DFT results

With DFT-r2SCAN, we obtain for NbRh3 (Pm-3m) a unit-cell edge length a of 3.867 Å. In experiments on it, a = 3.865 Å (L1_2). With r2SCAN+rVV10, we obtain for Si-substituted Pca2₁ Hf₀.₅Zr₀.₅O₂, 6.25% of cation sites ((001) film, equibiaxial strain -2%, one SQS realization, cell contents Hf₁₅Zr₁₅Si₂O₆₄) (remark: not checked against measurements) a cell parameter a of 5.188 Å, a b lattice parameter of 4.922 Å and a unit-cell edge c of 5.105 Å. Calculations on w-ZnO (no applied stress or strain) with DFT (LDA) yield a cell parameter a of 3.188 Å and a unit-cell edge c of 5.153 Å. Calculations on wurtzite ZnO containing 16.7 at.% magnesium relative to total cations ((0001) film, equibiaxial strain +2%, one SQS realization, cell contents Zn₄₀Mg₈O₄₈) with DFT-PBEsol (remark: not checked against measurements) yield a cell parameter a of 3.301 Å and a unit-cell edge c of 5.084 Å. With DFT-PBEsol, we obtain for S-doped wurtzite Zn₀.₆₇Mg₀.₃₃O (4.17% anion substitution) (zero stress, one Zn₃₂Mg₁₆O₄₆S₂ special quasirandom structure (SQS)) (remark: not checked against measurements) a cell parameter a of 3.267 Å and a unit-cell edge c of 5.214 Å. With DFT-r2SCAN, we obtain for polar Pca2₁ HfO₂ containing Sr on 3.12% of cation sites together with compensating O-site vacancies on 1.56% of O sites ((111) film, equibiaxial strain +3%, one SQS realization, cell contents Hf₃₁SrO₆₃) (remark: not checked against measurements) a cell parameter a of 5.341 Å, a b lattice parameter of 5.099 Å and a unit-cell edge c of 5.129 Å. Calculations on layered hexagonal (held flat) Al0.83Sc0.17N with compensating vacancies on 4.17% of the cation sites and compensating vacancies on 4.17% of the N sites (zero stress, one Al₃₈Sc₈N₄₆ special quasirandom structure (SQS)) with DFT (LDA) yield a cell parameter a of 3.347 Å and a unit-cell edge c of 4.178 Å. Calculations on hexagonal PbPt with DFT-r2SCAN yield a unit-cell edge length a of 4.322 Å and a unit-cell edge length c of 5.521 Å. In the lab, it shows a = 4.26 Å (NiAs type). With DFT (LDA), we obtain for Ruddlesden-Popper Sr3Ti2O7 with 1 Hf for Ti in 2 formula units (stress-free, space group C2, the ideal Ruddlesden-Popper cell's axes a ≤ b) (remark: not checked against measurements; its symmetry isn't settled) a lattice parameter along the a axis of 3.878 Å, a b-axis lattice constant of 3.878 Å, a cell parameter along the c axis of 20.379 Å, a Vf.u. of 153.25 Å³ and an average inter-octahedral bond angle at the shared anions of 170.6 °. Calculations on gamma''-Ni₃Nb (I4/mmm) with DFT-PBEsol yield a unit-cell edge length a of 3.592 Å and a unit-cell edge length c of 7.387 Å. In the lab, Ni3Nb (I4/mmm) shows a = 3.624, c = 7.406 Å (γ'' (body-centred tetragonal)). Calculations on Al₀.₆₇Sc₀.₃₃N in the NaCl (B1) structure containing 16.7% yttrium on the metal sites (zero stress, one Al₂₄Sc₁₆Y₈N₄₈ special quasirandom structure (SQS)) with DFT (LDA) (remark: not checked against measurements) yield a cell parameter a of 4.337 Å. Calculations on NiLaSi₂ (Cmcm) (unit cell chosen so that c < a < b) with DFT-r2SCAN yield a unit-cell edge length a of 4.229 Å, a b lattice parameter of 16.625 Å and a unit-cell edge length c of 4.096 Å.